Relaxed structures from a DFT study of these cases:
- ZrCl4 adsorbed on a full inhibitor layer of butanethiol (bound by BuSH + OH* → C4H9S* + H2O; 3.3 per nm²) on amorphous HfO2 with 6.7 OH per nm²
- the reaction O-H* + ZrCl4 → O-ZrCl3* + HCl at a full inhibitor layer of butanethiol (bound by BuSH + OH* → C4H9S* + H2O; 3.3 per nm²) on amorphous HfO2 with 6.7 OH per nm²
- the reaction [C4H9S]* + ZrCl4 → Cl* + [C4H9S]ZrCl3 at a full inhibitor layer of butanethiol (bound by BuSH + OH* → C4H9S* + H2O; 3.3 per nm²) on amorphous HfO2 with 6.7 OH per nm²
- ZrCl4 adsorbed on a full inhibitor layer of butanethiol (bound by BuSH + OH* → C4H9S* + H2O; 3.3 per nm²), less one molecule per cell, on amorphous HfO2 with 6.7 OH per nm²
- the reaction [C4H9S]* + ZrCl4 → Cl* + [C4H9S]ZrCl3 at a full inhibitor layer of butanethiol (bound by BuSH + OH* → C4H9S* + H2O; 3.3 per nm²), less one molecule per cell, on amorphous HfO2 with 6.7 OH per nm²
- the reaction O-H* + ZrCl4 → O-ZrCl3* + HCl at a full inhibitor layer of butanethiol (bound by BuSH + OH* → C4H9S* + H2O; 3.3 per nm²), less one molecule per cell, on amorphous HfO2 with 6.7 OH per nm²

They can include metastable forms and reference structures, such as a clean host or a free molecule. Learned potentials proposed many of the starting structures, and made any amorphous part.

A slab (C12Cl4H38Hf28O60S3Zr), relaxed in r2SCAN+rVV10 with the first 49 atoms held:
146
Lattice="11.0452 0 0 -0.3012 10.8186 0 0 0 30" pbc="T T F"
H 3.936 6.808 6
O 4.147 7.473 6.655
H 0.503 1.544 7.021
H 2.618 3.776 7.005
O 1.034 0.885 7.479
O 1.971 3.436 7.627
H 6.892 8.544 7.691
O 1.544 9.102 7.87
O 9.528 8.735 8.066
Hf 3.057 7.979 8.209
H 4.377 10.627 8.22
O 2.018 6.307 8.3
O 4.565 9.685 8.312
O 6.901 8.257 8.61
Hf -0.088 9.996 8.559
O 10.165 4.413 8.75
Hf 2.333 1.742 8.914
O 4.261 1.958 8.916
Hf 1.026 4.792 8.981
H 6.879 6.044 8.958
O 9.872 0.572 9.287
O 6.962 5.309 9.578
O 7.571 2.533 9.751
Hf 8.725 8.243 9.782
O 1.72 0.124 9.932
Hf 5.617 9.168 10.042
O 1.548 3.061 10.13
Hf 8.717 4.309 10.109
O 3.958 7.954 10.117
Hf 5.618 2.347 10.356
O 9.403 6.454 10.389
O 10.53 9.066 10.431
O 5.564 0.263 10.567
Hf 8.797 1.012 10.78
O 7.66 9.826 10.836
O 0.983 5.385 10.872
O 5.046 4.194 10.951
O 6.887 7.56 10.973
O 9.74 2.813 11.216
Hf 6.206 5.764 11.69
O 1.466 8.172 11.661
Hf 0.733 10.249 11.7
Hf -0.152 6.857 11.828
Hf 0.517 3.438 11.92
O 7.726 4.499 11.956
O 4.279 2.079 12.061
O 6.846 1.814 12.203
Hf 3.387 7.977 12.179
O 5.192 9.052 12.168
O 9.969 0.191 12.258
O 1.012 1.501 12.362
O 4.171 6.145 12.359
O 10.278 5.03 12.596
O 2.8 10.183 12.589
Hf 5.135 0.314 12.681
Hf 7.369 8.71 12.744
Hf 4.031 3.96 12.802
O 9.39 8.118 12.794
O 2.048 4.147 13.196
O 6.797 6.872 13.408
O 6.655 10.448 13.546
Hf 7.38 3.182 13.601
O 5.776 4.388 13.608
O 0.422 9.902 13.708
O 0.394 6.847 13.896
Hf 10.765 1.068 13.988
O -0.03 3.142 14.229
O 8.833 1.788 14.296
O 3.048 8.071 14.264
O 4.408 0.167 14.64
O 3.787 2.799 14.572
Hf 10.276 5.132 14.575
Hf 10.131 8.605 14.736
Hf 2.221 10.072 14.739
O 8.282 4.741 14.788
O 7.89 8.705 14.919
O 6.45 1.928 15.043
O 1.544 1.168 15.078
Hf 1.909 3.312 15.123
Hf 7.885 0.235 15.167
Hf 7.495 6.641 15.28
H 4.916 7.567 15.29
Hf 1.906 6.81 15.398
O 9.578 10.528 15.352
O 3.333 5.227 15.537
O 9.513 6.829 15.586
O 0.828 5.016 15.817
O 0.914 8.59 15.802
O 5.493 7.09 15.913
Hf 4.654 1.704 15.999
O 5.238 3.598 16.906
O 2.781 2.631 16.996
H 6.2 3.598 16.96
H 8.079 3.677 17.048
Hf 4.497 5.613 17.079
O 2.941 7.105 17.161
S 3.111 10.392 17.212
S 6.772 0.526 17.409
H 2.25 1.939 17.41
H 10.387 2.835 17.368
H 1.115 0.229 17.572
H 9.962 5.296 17.605
H 3.016 7.957 17.617
S 7.147 5.818 17.708
C 8.104 4.276 17.965
H 3.016 3.74 18.085
H 1.003 8.614 18.127
H 5.562 9.258 18.153
H 7.333 9.254 18.197
C 1.6 10.662 18.232
C 9.552 4.58 18.323
C 10.42 3.324 18.356
H 0.412 3.635 18.515
O 3.295 4.607 18.519
C 6.44 9.831 18.45
H 7.602 3.726 18.763
C 1.121 9.378 18.897
H 10.119 10.032 18.914
H 2.145 0.596 18.987
H 9.035 1.884 19.222
H 10.062 7.566 19.215
H 9.583 5.073 19.3
C 10.01 2.33 19.433
H 10.733 1.519 19.514
Cl 4.637 6.891 19.558
H 1.877 9.022 19.606
C -0.221 9.554 19.605
H 5.346 1.009 19.854
C 6.407 10.16 19.933
C 10.254 8.22 20.07
H 4.272 10.274 20.107
H 7.289 10.754 20.199
C 5.444 0.057 20.389
H 9.96 2.82 20.408
Zr 3.598 4.773 20.526
H 6.497 9.208 20.471
H -0.111 10.235 20.455
H 9.313 8.351 20.606
Cl 2.42 2.695 20.711
H -0.096 7.703 20.735
Cl 5.69 4.022 21.302
C 5.439 0.312 21.889
Cl 2.245 6.04 21.977
H 4.547 0.858 22.195
H 6.307 0.904 22.187
H 5.168 10.19 22.445

A slab (C12H38Hf28O60S3), relaxed in r2SCAN+rVV10 with the first 49 atoms held:
141
Lattice="11.0452 0 0 -0.3012 10.8186 0 0 0 30" pbc="T T F"
H 3.936 6.808 6
O 4.147 7.473 6.655
H 0.503 1.544 7.021
H 2.618 3.776 7.005
O 1.034 0.885 7.479
O 1.971 3.436 7.627
H 6.892 8.544 7.691
O 1.544 9.102 7.87
O 9.528 8.735 8.066
Hf 3.057 7.979 8.209
H 4.377 10.627 8.22
O 2.018 6.307 8.3
O 4.565 9.685 8.312
O 6.901 8.257 8.61
Hf -0.088 9.996 8.559
O 10.165 4.413 8.75
Hf 2.333 1.742 8.914
O 4.261 1.958 8.916
Hf 1.026 4.792 8.981
H 6.879 6.044 8.958
O 9.872 0.572 9.287
O 6.962 5.309 9.578
O 7.571 2.533 9.751
Hf 8.725 8.243 9.782
O 1.72 0.124 9.932
Hf 5.617 9.168 10.042
O 1.548 3.061 10.13
Hf 8.717 4.309 10.109
O 3.958 7.954 10.117
Hf 5.618 2.347 10.356
O 9.403 6.454 10.389
O 10.53 9.066 10.431
O 5.564 0.263 10.567
Hf 8.797 1.012 10.78
O 7.66 9.826 10.836
O 0.983 5.385 10.872
O 5.046 4.194 10.951
O 6.887 7.56 10.973
O 9.74 2.813 11.216
Hf 6.206 5.764 11.69
O 1.466 8.172 11.661
Hf 0.733 10.249 11.7
Hf -0.152 6.857 11.828
Hf 0.517 3.438 11.92
O 7.726 4.499 11.956
O 4.279 2.079 12.061
O 6.846 1.814 12.203
Hf 3.387 7.977 12.179
O 5.192 9.052 12.168
O 9.971 0.191 12.26
O 1.008 1.503 12.362
O 4.179 6.151 12.359
O 10.277 5.031 12.609
O 2.802 10.186 12.589
Hf 5.132 0.316 12.683
Hf 7.377 8.714 12.735
Hf 4.022 3.961 12.801
O 9.396 8.12 12.795
O 2.036 4.137 13.187
O 6.825 6.868 13.401
O 6.663 10.448 13.537
Hf 7.384 3.182 13.591
O 5.775 4.385 13.61
O 0.427 9.901 13.711
O 0.392 6.847 13.905
Hf 10.78 1.074 13.995
O 8.84 1.792 14.282
O -0.029 3.144 14.263
O 3.038 8.069 14.264
O 3.781 2.767 14.526
O 4.422 0.155 14.643
Hf 10.272 5.126 14.592
Hf 10.133 8.61 14.738
Hf 2.226 10.087 14.743
O 8.269 4.74 14.831
O 7.896 8.709 14.916
O 6.462 1.916 15.028
O 1.572 1.168 15.07
Hf 1.93 3.325 15.145
Hf 7.884 0.249 15.154
H 4.887 7.518 15.185
Hf 7.496 6.665 15.277
O 3.285 5.209 15.427
Hf 1.887 6.823 15.407
O 9.579 10.534 15.353
O 9.515 6.835 15.602
O 5.476 7.082 15.827
O 0.912 8.598 15.818
O 0.81 5.028 15.853
Hf 4.632 1.718 15.989
H 6.329 3.601 16.557
O 5.386 3.609 16.759
Hf 4.51 5.53 16.936
O 2.886 2.715 16.951
H 8.09 3.903 17.217
O 3.008 7.088 17.158
S 3.105 10.442 17.221
S 6.778 0.545 17.418
H 1.24 0.59 17.521
H 3.087 7.98 17.534
H 10.364 3.1 17.732
H 3.031 3.322 17.701
S 7.038 6.003 17.774
H 9.901 5.517 17.939
C 8.017 4.495 18.135
H 0.823 8.917 18.084
H 5.545 9.274 18.136
C 1.924 0.078 18.2
H 7.312 9.282 18.263
C 6.407 9.859 18.463
C 9.418 4.813 18.625
C 10.265 3.548 18.732
H 1.128 4.579 18.715
O 3.752 4.87 18.653
H 10.027 10.51 18.664
C 0.959 9.691 18.843
H 2.253 0.802 18.949
H 7.462 3.906 18.868
H 9.744 8.081 19.168
H 9.742 2.802 19.341
H 1.211 2.93 19.337
C 0.597 3.833 19.309
H 4.231 4.437 19.362
C 10.642 10.036 19.44
H 9.365 5.314 19.597
H 1.611 9.272 19.619
H 5.213 1.009 19.734
C 6.307 10.206 19.94
C 9.93 8.798 19.973
H 4.165 10.283 20.076
H 7.471 0.001 20.226
H -0.287 10.779 20.237
C 5.32 0.099 20.335
H 0.521 4.219 20.329
H 8.97 9.045 20.428
H 6.389 9.269 20.505
H 10.537 8.291 20.728
C 5.287 0.448 21.816
H 4.361 0.956 22.088
H 6.119 1.105 22.082
H 5.066 10.369 22.433

A slab (C12H38Hf28O60S3), relaxed in r2SCAN+rVV10 with the first 49 atoms held:
141
Lattice="11.0452 0 0 -0.3012 10.8186 0 0 0 30" pbc="T T F"
H 3.936 6.808 6
O 4.147 7.473 6.655
H 0.503 1.544 7.021
H 2.618 3.776 7.005
O 1.034 0.885 7.479
O 1.971 3.436 7.627
H 6.892 8.544 7.691
O 1.544 9.102 7.87
O 9.528 8.735 8.066
Hf 3.057 7.979 8.209
H 4.377 10.627 8.22
O 2.018 6.307 8.3
O 4.565 9.685 8.312
O 6.901 8.257 8.61
Hf -0.088 9.996 8.559
O 10.165 4.413 8.75
Hf 2.333 1.742 8.914
O 4.261 1.958 8.916
Hf 1.026 4.792 8.981
H 6.879 6.044 8.958
O 9.872 0.572 9.287
O 6.962 5.309 9.578
O 7.571 2.533 9.751
Hf 8.725 8.243 9.782
O 1.72 0.124 9.932
Hf 5.617 9.168 10.042
O 1.548 3.061 10.13
Hf 8.717 4.309 10.109
O 3.958 7.954 10.117
Hf 5.618 2.347 10.356
O 9.403 6.454 10.389
O 10.53 9.066 10.431
O 5.564 0.263 10.567
Hf 8.797 1.012 10.78
O 7.66 9.826 10.836
O 0.983 5.385 10.872
O 5.046 4.194 10.951
O 6.887 7.56 10.973
O 9.74 2.813 11.216
Hf 6.206 5.764 11.69
O 1.466 8.172 11.661
Hf 0.733 10.249 11.7
Hf -0.152 6.857 11.828
Hf 0.517 3.438 11.92
O 7.726 4.499 11.956
O 4.279 2.079 12.061
O 6.846 1.814 12.203
Hf 3.387 7.977 12.179
O 5.192 9.052 12.168
O 9.967 0.191 12.262
O 1.006 1.501 12.361
O 4.181 6.152 12.362
O 10.278 5.031 12.608
O 2.802 10.187 12.588
Hf 5.128 0.315 12.683
Hf 7.379 8.715 12.735
Hf 4.023 3.961 12.803
O 9.397 8.119 12.798
O 2.038 4.133 13.185
O 6.828 6.867 13.397
O 6.661 10.447 13.538
Hf 7.384 3.181 13.59
O 5.776 4.387 13.613
O 0.425 9.899 13.713
O 0.397 6.845 13.905
Hf 10.777 1.074 13.997
O 8.838 1.794 14.288
O -0.029 3.144 14.261
O 3.035 8.07 14.264
O 3.784 2.763 14.526
O 4.417 0.15 14.646
Hf 10.278 5.126 14.591
Hf 10.134 8.611 14.744
Hf 2.222 10.087 14.746
O 8.276 4.737 14.826
O 7.895 8.706 14.918
O 6.459 1.916 15.031
O 1.572 1.17 15.068
Hf 1.931 3.322 15.142
Hf 7.878 0.25 15.155
H 4.897 7.515 15.174
Hf 7.504 6.659 15.269
O 3.287 5.204 15.414
Hf 1.888 6.826 15.411
O 9.576 10.534 15.353
O 9.519 6.831 15.601
O 5.485 7.078 15.816
O 0.91 8.596 15.828
O 0.815 5.028 15.856
Hf 4.627 1.71 15.99
H 6.334 3.584 16.555
O 5.393 3.594 16.764
Hf 4.519 5.521 16.917
O 2.891 2.724 16.951
O 3.047 7.098 17.14
H 8.137 3.911 17.203
S 3.049 10.426 17.234
S 6.726 0.487 17.407
H 3.165 8.008 17.466
H 0.676 10.721 17.517
H 6.232 8.914 17.596
H 3.046 3.347 17.687
H 10.423 3.127 17.807
S 7.044 5.987 17.759
H 9.91 5.546 17.97
C 8.039 4.491 18.125
C 1.836 0.064 18.172
H 1.922 1.134 18.348
C 6.311 9.719 18.326
H 1.297 8.166 18.521
C 9.423 4.837 18.649
O 3.745 4.864 18.632
H 8.425 9.56 18.692
C 10.292 3.592 18.794
H 7.48 3.889 18.844
H 1.138 4.655 18.787
H 10.784 8.845 18.903
H 5.368 9.762 18.874
H 4.232 4.408 19.321
C 0.757 8.721 19.291
C 7.489 9.515 19.262
H 9.773 2.848 19.411
C 0.606 3.92 19.393
H 1.238 3.032 19.469
C 1.383 10.099 19.47
H 9.331 5.344 19.615
H 7.424 8.495 19.66
H 7.882 0.709 20.008
H 2.357 10.008 19.964
H 0.755 10.69 20.149
H 0.499 4.336 20.398
H 0.232 6.952 20.433
C 7.536 10.511 20.413
C 0.732 7.911 20.579
H 9.66 10.364 20.795
H 1.747 7.704 20.926
H 6.598 10.445 20.976
C 8.718 10.269 21.339
H 0.209 8.446 21.376
H 8.686 9.263 21.764
H 9.038 0.163 22.166

A slab (C12Cl4H38Hf28O60S3Zr), relaxed in r2SCAN+rVV10 with the first 49 atoms held:
146
Lattice="11.0452 0 0 -0.3012 10.8186 0 0 0 30" pbc="T T F"
H 3.936 6.808 6
O 4.147 7.473 6.655
H 0.503 1.544 7.021
H 2.618 3.776 7.005
O 1.034 0.885 7.479
O 1.971 3.436 7.627
H 6.892 8.544 7.691
O 1.544 9.102 7.87
O 9.528 8.735 8.066
Hf 3.057 7.979 8.209
H 4.377 10.627 8.22
O 2.018 6.307 8.3
O 4.565 9.685 8.312
O 6.901 8.257 8.61
Hf -0.088 9.996 8.559
O 10.165 4.413 8.75
Hf 2.333 1.742 8.914
O 4.261 1.958 8.916
Hf 1.026 4.792 8.981
H 6.879 6.044 8.958
O 9.872 0.572 9.287
O 6.962 5.309 9.578
O 7.571 2.533 9.751
Hf 8.725 8.243 9.782
O 1.72 0.124 9.932
Hf 5.617 9.168 10.042
O 1.548 3.061 10.13
Hf 8.717 4.309 10.109
O 3.958 7.954 10.117
Hf 5.618 2.347 10.356
O 9.403 6.454 10.389
O 10.53 9.066 10.431
O 5.564 0.263 10.567
Hf 8.797 1.012 10.78
O 7.66 9.826 10.836
O 0.983 5.385 10.872
O 5.046 4.194 10.951
O 6.887 7.56 10.973
O 9.74 2.813 11.216
Hf 6.206 5.764 11.69
O 1.466 8.172 11.661
Hf 0.733 10.249 11.7
Hf -0.152 6.857 11.828
Hf 0.517 3.438 11.92
O 7.726 4.499 11.956
O 4.279 2.079 12.061
O 6.846 1.814 12.203
Hf 3.387 7.977 12.179
O 5.192 9.052 12.168
O 9.978 0.191 12.258
O 1.013 1.502 12.365
O 4.19 6.155 12.364
O 10.274 5.041 12.609
O 2.806 10.187 12.595
Hf 5.144 0.319 12.695
Hf 7.381 8.703 12.735
Hf 4.037 3.965 12.807
O 9.405 8.124 12.809
O 2.043 4.111 13.157
O 6.829 6.86 13.407
O 6.682 10.435 13.513
Hf 7.395 3.17 13.583
O 5.79 4.373 13.609
O 0.44 9.912 13.725
O 0.392 6.847 13.915
Hf 10.786 1.077 13.997
O -0.04 3.157 14.224
O 8.849 1.783 14.294
O 3.026 8.078 14.272
O 3.796 2.767 14.546
Hf 10.259 5.133 14.594
O 4.428 0.128 14.658
O 8.26 4.733 14.847
Hf 10.141 8.602 14.754
Hf 2.234 10.081 14.763
O 6.44 1.839 14.93
O 7.88 8.696 14.935
H 4.829 7.142 15.031
Hf 7.905 0.214 15.144
O 1.561 1.223 15.097
Hf 1.915 3.349 15.085
O 3.268 5.237 15.242
Hf 7.475 6.644 15.294
Hf 1.881 6.822 15.411
O 9.594 10.52 15.352
O 9.506 6.828 15.611
O 5.395 6.801 15.746
O 0.801 5.014 15.846
O 0.924 8.602 15.838
Hf 4.689 1.709 15.969
H 6.535 3.535 16.676
O 5.574 3.553 16.699
O 3.094 3.165 16.926
Hf 4.44 5.266 16.859
O 2.957 6.819 17.219
S 3.03 10.571 17.247
H 8.189 4.057 17.283
S 6.849 0.686 17.366
H 0.982 0.254 17.455
H 2.741 2.992 17.807
S 6.977 6.073 17.817
H 10.408 3.303 17.902
H 3.013 7.522 17.878
H 9.891 5.753 18.035
C 1.821 0.295 18.153
C 8.058 4.637 18.203
H 1.982 1.337 18.43
H 1.251 8.391 18.432
H 6.879 9.325 18.353
H 10.708 9.063 18.64
H 1.181 4.847 18.687
C 9.428 5.036 18.723
C 6.647 10.317 18.746
C 10.329 3.811 18.874
H 7.529 4.014 18.927
O 4.197 4.924 18.9
C 0.628 8.934 19.148
H 5.644 10.283 19.171
H 8.948 0.072 19.301
H 4.375 3.354 19.333
C 0.671 4.176 19.384
C 1.234 10.305 19.411
H 1.294 3.289 19.536
H 9.854 3.093 19.553
H 9.317 5.542 19.687
Cl 4.454 2.114 19.819
C 7.666 10.77 19.778
H 0.838 0.072 20.025
Cl 4.296 8.15 20.021
H 2.151 10.207 20.001
H 7.677 0.941 20.15
H -0.002 7.144 20.203
H 0.615 4.683 20.35
C 0.447 8.115 20.418
Zr 4.713 5.864 20.461
H 8.153 8.829 20.574
H 1.407 7.937 20.909
C 7.779 9.792 20.943
H -0.198 8.63 21.133
Cl 6.807 5.259 21.384
H 6.782 9.597 21.35
H 9.676 10.573 21.651
C 8.686 10.325 22.043
Cl 3.121 5.283 22.079
H 8.571 0.416 22.481
H 8.818 9.597 22.844

A slab (C12Cl3H37Hf28O60S3Zr), relaxed in r2SCAN+rVV10 with the first 49 atoms held:
144
Lattice="11.0452 0 0 -0.3012 10.8186 0 0 0 30" pbc="T T F"
H 3.936 6.808 6
O 4.147 7.473 6.655
H 0.503 1.544 7.021
H 2.618 3.776 7.005
O 1.034 0.885 7.479
O 1.971 3.436 7.627
H 6.892 8.544 7.691
O 1.544 9.102 7.87
O 9.528 8.735 8.066
Hf 3.057 7.979 8.209
H 4.377 10.627 8.22
O 2.018 6.307 8.3
O 4.565 9.685 8.312
O 6.901 8.257 8.61
Hf -0.088 9.996 8.559
O 10.165 4.413 8.75
Hf 2.333 1.742 8.914
O 4.261 1.958 8.916
Hf 1.026 4.792 8.981
H 6.879 6.044 8.958
O 9.872 0.572 9.287
O 6.962 5.309 9.578
O 7.571 2.533 9.751
Hf 8.725 8.243 9.782
O 1.72 0.124 9.932
Hf 5.617 9.168 10.042
O 1.548 3.061 10.13
Hf 8.717 4.309 10.109
O 3.958 7.954 10.117
Hf 5.618 2.347 10.356
O 9.403 6.454 10.389
O 10.53 9.066 10.431
O 5.564 0.263 10.567
Hf 8.797 1.012 10.78
O 7.66 9.826 10.836
O 0.983 5.385 10.872
O 5.046 4.194 10.951
O 6.887 7.56 10.973
O 9.74 2.813 11.216
Hf 6.206 5.764 11.69
O 1.466 8.172 11.661
Hf 0.733 10.249 11.7
Hf -0.152 6.857 11.828
Hf 0.517 3.438 11.92
O 7.726 4.499 11.956
O 4.279 2.079 12.061
O 6.846 1.814 12.203
Hf 3.387 7.977 12.179
O 5.192 9.052 12.168
O 9.98 0.192 12.258
O 1.015 1.503 12.369
O 4.189 6.154 12.362
O 10.276 5.041 12.61
O 2.803 10.189 12.598
Hf 5.139 0.316 12.692
Hf 7.379 8.702 12.737
Hf 4.037 3.967 12.806
O 9.404 8.125 12.81
O 2.042 4.113 13.157
O 6.825 6.86 13.407
O 6.68 10.436 13.513
Hf 7.399 3.171 13.579
O 5.79 4.368 13.61
O 0.441 9.913 13.725
O 0.391 6.849 13.917
Hf 10.787 1.076 13.999
O -0.037 3.156 14.229
O 8.851 1.783 14.292
O 3.032 8.08 14.27
O 3.791 2.761 14.54
Hf 10.26 5.137 14.595
O 4.427 0.117 14.66
O 8.262 4.736 14.837
Hf 10.141 8.6 14.753
Hf 2.226 10.084 14.772
O 6.447 1.837 14.931
O 7.878 8.696 14.936
Hf 7.905 0.214 15.143
O 1.561 1.214 15.109
Hf 1.915 3.354 15.086
H 4.827 7.169 15.064
O 3.27 5.236 15.235
Hf 7.47 6.642 15.295
O 9.593 10.518 15.349
Hf 1.892 6.819 15.406
O 9.506 6.829 15.614
O 0.802 5.014 15.846
O 5.399 6.807 15.765
O 0.937 8.611 15.83
Hf 4.694 1.709 15.953
O 5.576 3.529 16.708
H 6.536 3.53 16.667
O 3.099 3.16 16.921
Hf 4.438 5.247 16.87
H 8.22 4.03 17.195
O 2.952 6.827 17.209
S 3.091 10.604 17.28
S 6.863 0.651 17.382
H 1.164 0.622 17.683
H 2.749 3.07 17.814
H 10.444 3.267 17.841
S 6.983 6.012 17.804
H 2.983 7.49 17.908
H 9.893 5.708 18.028
C 8.071 4.57 18.137
H 1.156 8.555 18.24
H 7.046 9.251 18.208
C 2.02 0.415 18.332
H 10.688 9.317 18.622
H 1.183 4.813 18.682
C 9.427 4.967 18.688
C 6.71 10.182 18.67
H 2.371 1.359 18.754
C 10.341 3.751 18.823
H 7.543 3.915 18.831
O 4.102 4.914 18.857
C 0.613 9.038 19.056
H 5.704 10.017 19.053
H 8.937 0.063 19.319
C 0.666 4.131 19.363
H 9.867 3.012 19.478
H 1.297 3.252 19.523
C 1.351 10.3 19.477
H 9.294 5.442 19.664
C 7.663 10.638 19.763
H -0.141 7.181 19.889
H 2.259 10.032 20.027
H 1.026 0.05 20.176
H 7.586 0.749 20.203
Cl 4.359 7.975 20.229
C 0.414 8.064 20.209
H 0.581 4.632 20.329
H 8.292 8.686 20.418
Zr 4.639 5.628 20.49
H 1.374 7.729 20.607
C 7.85 9.589 20.854
H -0.138 8.525 21.031
H 6.873 9.293 21.247
Cl 6.718 4.812 21.304
H 9.695 10.442 21.613
C 8.723 10.11 21.988
Cl 3.029 4.943 22.065
H 8.554 0.146 22.479
H 8.901 9.345 22.744

A slab (C12H38Hf28O60S3), relaxed in r2SCAN+rVV10 with the first 49 atoms held:
141
Lattice="11.0452 0 0 -0.3012 10.8186 0 0 0 30" pbc="T T F"
H 3.936 6.808 6
O 4.147 7.473 6.655
H 0.503 1.544 7.021
H 2.618 3.776 7.005
O 1.034 0.885 7.479
O 1.971 3.436 7.627
H 6.892 8.544 7.691
O 1.544 9.102 7.87
O 9.528 8.735 8.066
Hf 3.057 7.979 8.209
H 4.377 10.627 8.22
O 2.018 6.307 8.3
O 4.565 9.685 8.312
O 6.901 8.257 8.61
Hf -0.088 9.996 8.559
O 10.165 4.413 8.75
Hf 2.333 1.742 8.914
O 4.261 1.958 8.916
Hf 1.026 4.792 8.981
H 6.879 6.044 8.958
O 9.872 0.572 9.287
O 6.962 5.309 9.578
O 7.571 2.533 9.751
Hf 8.725 8.243 9.782
O 1.72 0.124 9.932
Hf 5.617 9.168 10.042
O 1.548 3.061 10.13
Hf 8.717 4.309 10.109
O 3.958 7.954 10.117
Hf 5.618 2.347 10.356
O 9.403 6.454 10.389
O 10.53 9.066 10.431
O 5.564 0.263 10.567
Hf 8.797 1.012 10.78
O 7.66 9.826 10.836
O 0.983 5.385 10.872
O 5.046 4.194 10.951
O 6.887 7.56 10.973
O 9.74 2.813 11.216
Hf 6.206 5.764 11.69
O 1.466 8.172 11.661
Hf 0.733 10.249 11.7
Hf -0.152 6.857 11.828
Hf 0.517 3.438 11.92
O 7.726 4.499 11.956
O 4.279 2.079 12.061
O 6.846 1.814 12.203
Hf 3.387 7.977 12.179
O 5.192 9.052 12.168
O 9.968 0.19 12.262
O 1.006 1.502 12.362
O 4.179 6.151 12.358
O 10.279 5.031 12.612
O 2.8 10.186 12.589
Hf 5.134 0.318 12.682
Hf 7.377 8.715 12.734
Hf 4.022 3.963 12.802
O 9.398 8.119 12.797
O 2.036 4.132 13.185
O 6.825 6.869 13.399
O 6.664 10.448 13.535
Hf 7.382 3.182 13.596
O 5.776 4.388 13.611
O 0.425 9.899 13.71
O 0.395 6.845 13.908
Hf 10.778 1.073 13.996
O 8.84 1.791 14.284
O -0.028 3.143 14.269
O 3.039 8.068 14.265
O 3.786 2.766 14.525
O 4.421 0.151 14.641
Hf 10.274 5.125 14.595
Hf 10.134 8.609 14.739
Hf 2.225 10.086 14.739
O 8.271 4.741 14.833
O 7.896 8.709 14.916
O 6.459 1.911 15.024
O 1.575 1.165 15.067
Hf 1.934 3.321 15.144
Hf 7.884 0.245 15.155
H 4.879 7.521 15.162
Hf 7.492 6.667 15.275
O 3.291 5.214 15.401
Hf 1.89 6.822 15.41
O 9.58 10.533 15.355
O 9.513 6.834 15.604
O 5.462 7.086 15.81
O 0.914 8.598 15.818
O 0.815 5.028 15.859
Hf 4.633 1.711 15.987
H 6.337 3.579 16.663
O 5.38 3.602 16.772
O 2.89 2.704 16.944
Hf 4.519 5.514 16.912
O 3.008 7.092 17.177
S 3.106 10.431 17.22
H 8.064 3.915 17.265
S 6.777 0.567 17.414
H 1.241 0.579 17.503
H 3.132 8.017 17.457
H 3.052 3.301 17.703
S 7.017 6.031 17.769
H 10.269 3.068 17.854
H 9.868 5.535 17.934
H 0.813 8.916 18.09
C 1.923 0.075 18.191
C 7.985 4.528 18.17
H 5.529 9.321 18.182
H 7.29 9.343 18.345
H 1.069 4.603 18.518
C 6.379 9.92 18.514
O 3.697 4.816 18.583
C 9.385 4.86 18.651
H 10.029 10.535 18.656
C 10.235 3.605 18.812
C 0.952 9.696 18.843
H 2.25 0.807 18.932
H 7.422 3.963 18.915
H 4.8 1.658 19.091
H 3.06 5.304 19.108
H 9.721 8.11 19.162
H 1.227 3.051 19.344
C 0.605 3.943 19.254
C 10.636 10.056 19.434
H 9.761 2.92 19.524
H 9.331 5.404 19.6
H 1.6 9.281 19.624
C 9.907 8.828 19.966
H 4.101 10.21 20.043
C 6.253 10.266 19.993
C 4.945 1.476 20.156
H 0.601 4.454 20.221
H -0.287 10.799 20.231
H 7.361 0.132 20.278
H 8.945 9.088 20.41
C 5.207 0.004 20.464
H 5.779 2.103 20.479
H 6.438 9.329 20.532
H 4.049 1.826 20.673
H 10.5 8.319 20.731
H 4.858 10.686 21.549
